hybrid DFT (HSE06) run on tetragonal RaTe₃ in P4̄2₁m finished: calculated lowest direct bandgap = 1.60 eV, calculated E_g (with SOC) = 1.39 eV
r2SCANh run on Na4TiO4 in P-1 finished: calculated lowest direct bandgap = 4.86 eV, mass per unit volume = 2.72 g/cc, E_compound − E_competing phases = -64 meV atom⁻¹